With PBEsol ΔSCF on r2SCAN+rVV10 geometries, we obtain for a surface O atom (bonded to Ga, Zn and In, and to Zn of the adsorbate; 2.1 Å below the adsorbate-free surface's top heavy atom) beside the adsorbed product of the step O-ZnEt* + H2O → O-Zn(OH)* + C2H6 (earlier: ZnEt2 binds at O-H and loses Et as C2H6) on a-InGaZnO4 with OH coverage of 6.9 nm⁻² (coverage 0.86 per nm²) (remark: its lab check passed, but had no case like this; one small patch, and a learned potential made the glass; the surface is metastable, as it has a lower form; the product may have lower forms) an O 1s binding energy (referenced to the vacuum level of the adsorbate-free surface, calibrated to one measured line) of 535.14 eV and an O 1s chemical shift referenced to the substrate's own O 1s line of 0.50 eV.
Calculations on the reaction N-H* + Ru(tmm)(CO)3 → N-Ru(CO)3(tmm·H)* (Ru(tmm)(CO)3 = tricarbonyl(trimethylenemethane)ruthenium) at a full inhibitor layer of acetic acid (bound by AcOH + NH2* → C2H3O2* + NH3; 4.3 per nm²), less one molecule per cell, on amorphous Si3N4 with 4.3 NH2 and 4.3 NH per nm² (1.16 nm² cell) with HSE06-D3(BJ)//r2SCAN+rVV10 (remark: not checked against measurements; from a constrained structure, not a true saddle; its edge-sharing tetrahedra may be unusually reactive; one patch of a glass that a learned potential made; the slab has a lower form; the true top may be higher) yield an apparent activation energy relative to the separated reactants of 0.93 eV, a ΔE‡ (from the adsorbed state) of 1.59 eV and a ΔE‡ shift of the TS level by the inhibitor (inhibited − uninhibited, best site on each) of 0.58 eV.
With HISS, we obtain for interstitial C near the interface of SiO2 on the polar faces of 4H-SiC (2.2 Å into the amorphous SiO2 from interface 2, the C face, (000-1), of 4H-SiC against SiO2, bonded to 2 O + 1 Si at charge +2, bonded to 1 O + 2 Si at charge -2, Fermi level at the VBM of 4H-SiC, against graphite) (remark: one site in one model; not checked against measurements) an E_form(q = +2) of 2.66 eV, an E_form(q = -1) of 7.94 eV and an E_form(q = -2) of 12.67 eV.
Calculations on a single Ni adatom at a B step (with a triangular microfacet) of Ni(111) with r2SCAN+rVV10 (remark: this method missed its lab check on metal adatoms) yield an Ead at the lower side of the step edge (isolated-atom reference, negative = stable) of -4.336 eV.
With B2GP-PLYP-D3(BJ)//ωB97X-D3(BJ), we obtain for the gas-phase dissociative electron attachment e⁻ + ZnEt(nPr) → Zn(nPr) + C2H5⁻ (remark: not checked against measurements) a thermochemical threshold at 0 K of 3.08 eV.
With ωB97M-V/SMD//B3LYP-D4, we obtain for the first transition state in the aqueous cleavage of the Si-F bond of Si(OSiH3)3-F (a cluster model of fluorinated SiO2) by water (3 further explicit waters, in pure water, associative path; at this point: Si-O forms) a Si-F Wiberg bond order (bond to the leaving group) of 0.56, an IAO atomic charge at the Si centre of 1.95 e, an intrinsic atomic orbital (IAO) charge of the departing fluorine of -0.60 e and a Si-O Wiberg bond order (forming bond) of 0.19.
With HISS, we obtain for W on Ga's site in zinc-blende GaP [F-43m] (net spin 1 μB at charge 0 and 0 μB at charge -1) (remark: such values missed their lab check) a vertical photoluminescence energy for electron capture at charge 0 of 0.61 eV, a vertical optical ionization energy, electron to the conduction band, initial charge state -1 of 0.79 eV, an Eem^vert (h⁺ capture, initial q = -1) of 1.75 eV and a vertical photoionization energy for hole emission from charge state 0 of 1.93 eV.
With r2SCAN+rVV10, we obtain for the reaction O-H* + RuO4 → O-RuO3(OH)* on amorphous HfO2 with 6.7 OH per nm² (1.19 nm² cell) (remark: one patch of a glass that a learned potential made) a partial charge of the reacting H atom at the transition state from Bader analysis of 0.62 e and a partial charge of the reacting Ru atom at the transition state from Bader analysis of 2.44 e.
With LAK, we obtain for F-for-O substitution in the Ru(0001)/a-SiO2/Ru(0001) stack (excess O: 1.1 nm⁻²) (10.4 Å from the electrode's outer plane at interface 1, in the amorphous SiO2, at a site bonded to 2 Si, 10.5×10¹³ per cm²) (remark: one site in one model; the defect moves or rebonds away from this site; another charge is nearly as low) an equilibrium defect charge state at the electrode's Fermi level of 0.00 e, a Bader electron transfer from the defect to the electrode of -0.01 and a Bader charge on F of -0.89 e.
Calculations on acac loss from adsorbed SiCl2OC(CH3)(CHC(CH3)(O)), giving acac* + SiCl2*, on Ni/Si-terminated NiSi(111) (acac: acetylacetonate) with harmonic transition-state theory on r2SCAN+rVV10//rev-vdW-DF2 (remark: the same calculation in rev-vdW-DF2 missed its lab check on barriers) yield a 300 °C reverse rate constant per site at unit coverages, log10(k/s⁻¹) of 4.1.
Calculations on the gas-phase dissociative ionization e⁻ + Ta(NtBu)(NMe2)2 → Ta(NtBu)(NMe2)⁺ + NMe2 + 2 e⁻ with PBE0-D3(BJ)//ωB97X-D3(BJ) (remark: not checked against measurements) yield a thermochemical threshold at 0 K of 9.80 eV.
With scalar-relativistic r2SCAN, we obtain for an isolated pair of neutral Ar and As atoms (lowest electronic state found, spin-unrestricted) an expectation value of S² at a separation of 0.2 Å of 3.75, an expectation value of S² at a separation of 0.25 Å of 3.75, an expectation value of S² at a separation of 0.3 Å of 3.75, an expectation value of S² at a separation of 0.35 Å of 0.75, an expectation value of S² at a separation of 0.4 Å of 3.76 and an expectation value of S² at a separation of 0.45 Å of 3.76.
Calculations on an In atom (neighbours O at 2.07, 2.12, 2.13, 2.13 and 2.32 Å; nearest metal Zn at 3.10 Å; 4.06 Å from the defect) at an O vacancy (charge +1; the missing O was bonded to 2 In and 1 Ga; nearest metals In at 1.9 Å, In at 2.0 Å, Ga at 2.8 Å, In at 3.2 Å and In at 4.0 Å) in non-crystalline In–Ga–Zn oxide with [In]:[Ga]:[Zn] = 4:1:1 with LAK on r2SCAN geometries (remark: not checked against measurements; a learned potential made the glass; it may ionize in a larger cell; the isotropic part lacks core polarization; this form is never the stable one in HSE06) yield a ¹¹⁵In isotropic hyperfine coupling constant of 99.0 MHz, a principal hyperfine parameter Aii of ¹¹⁵In (smallest in magnitude) of 97.0 MHz, a middle eigenvalue of the In-115 hyperfine matrix (ordered by magnitude) of 97.0 MHz and a principal hyperfine parameter Aii of ¹¹⁵In (largest in magnitude) of 105 MHz.
Calculations on the reaction [C2H2N3]* + HfCp(NMe2)3 → NMe2* + [C2H2N3]Hf(C5H5)(NMe2)2 (HfCp(NMe2)3 = (cyclopentadienyl)tris(dimethylamido)hafnium) at a full inhibitor layer of 1,2,4-triazole (bound by triazole + OH* → C2H2N3* + H2O; 3.4 per nm²) on amorphous SiO2 with 4.1×10¹⁴ OH/cm² (1.45 nm² cell, gas at 10 Pa) with transition-state theory on optB88-vdW//r2SCAN+rVV10 (remark: not checked against measurements; a higher saddle may lie on the way; an unconfirmed saddle; one patch of a glass that a learned potential made; the by-product is still bonded; the slab has a lower form; with estimated vibrations) yield a lg(k_rev/s⁻¹), T = 250 °C of 8.5.
With ωB97X-D3(BJ), we obtain for the gas-phase conversion of IrCl(CO)3 to Ir(SiH3)(CO)3 via silylation by SiH4 with release of HCl an entropy change of the reaction at 298 K and 1 bar of 13.2 J/(mol K) and a ΔZPE_rxn of -2.8 kJ mol⁻¹.
Calculations on B(CF3)3⁻(g) → B(CF3)2⁻(g) + CF3(g) with ωB97M-V//ωB97X-D3(BJ) (remark: not checked against measurements; a ground state's spin is unsure) yield a dissociation energy D_0 of 4.97 eV.
Calculations on a parallel bilayer heterostructure with the top PtS2 layer translated over the bottom GaS layer from AbbA BcA to AbbA CaB stacking (sites lettered from the bottom, anions in capitals, strained to a common lattice) with r2SCAN+rVV10 (remark: not checked against measurements) yield an in-plane lattice constant of 3.552 Å, a GaS layer strain (biaxial) of -0.69 %, a PtS2 layer strain (biaxial) of 0.69 %, a shift in the vacuum electrostatic potential step, Δ(V_above − V_below) of 104.3 mV, a switchable 2D polarization (half the absolute change in out-of-plane dipole moment per unit area) of 0.462 pC/m and an interlayer binding energy (in AbbA BcA stacking) of 17.02 meV/Å².
With RPBE//r2SCAN+rVV10, we obtain for wurtzite ZnO(0001), hydroxylated at 5.6 bridging OH per nm², with F substituted for 0.9 OH per nm² (1.08 nm² cell) (remark: the polar slab has an unscreened field) a shift of the vacuum level from the unmodified surface, relative to the potential deep in the slab of 0.42 eV.
Calculations on Al/Sc-terminated Al3Sc(111) with additional Al adatoms on top (1.16 nm² cell) with RPBE//rev-vdW-DF2 (remark: not checked against measurements) yield an average formation energy per adsorbate at a coverage of 0.9 nm⁻², relative to bulk Al of 0.10 eV, an average formation energy per adsorbate at a coverage of 13.8 nm⁻², relative to bulk Al of -0.07 eV and an average formation energy per adsorbate at a coverage of 16.4 nm⁻², relative to bulk Al of 0.02 eV.
With BEEF-vdW on rescaled rev-vdW-DF2 geometries, we obtain for Sn in place of one Si atom 3.1 Å below the Si-terminated C54-TiSi2(111) surface (axes a < b < c) (remark: the same calculation in rev-vdW-DF2 missed its lab check on pure metals; the clean surface is partly reconstructed) a substitutional energy of Sn at the Si site (reference states: crystalline α-Sn and Si) of 1.43 eV and a segregation energy ΔE_seg referenced to a like site 4.4 Å beneath the surface (negative values favour this site) of -0.09 eV.
With optB88-vdW//rev-vdW-DF2, we obtain for C2H6 adsorbed on Si-terminated NbSi2(10-12) (remark: the same calculation in rev-vdW-DF2 missed its lab check) an E_ads (negative if bound) of -0.29 eV and a formation energy w.r.t. CH4(g) + H2(g) of 0.43 eV.
With scalar-relativistic Hartree-Fock, we obtain for an isolated pair of neutral H and Fe atoms (lowest electronic state found, head-on collision, by centre-of-mass energy) (remark: not checked against measurements) a turning-point distance for a collision energy of 1000 eV of 0.1528 Å and a turning-point distance for a collision energy of 3000 eV of 0.0750 Å.
With r2SCAN+rVV10, we obtain for the etch step (*Si)CF3 → *SiF + CF2(g) (CF2 leaving; once the site has reacted with 2 F2; C in place of the reacting Si atom) on Si(100)-(2×1):F with one F per dimer atom (1.18 nm² cell) (remark: this method missed its lab check on barriers; a lower path may exist; may include the relief of strain in an etched pit; other bonds change too; the saddle covers only part of the step) a reverse energy barrier ΔE‡ relative to an intermediate of 1.24 eV.
Calculations on the Al-Al pair (Al on Mo's site) in molybdenum [Im-3m] (108-site supercell) with RPBE on rescaled r2SCAN geometries (remark: the same calculation in r2SCAN missed its lab check on indium's pairs in Cu and Ag; may not be converged with the k-mesh) yield an Eb of the most stable configuration found (Eb > 0 for attraction) of 0.023 eV.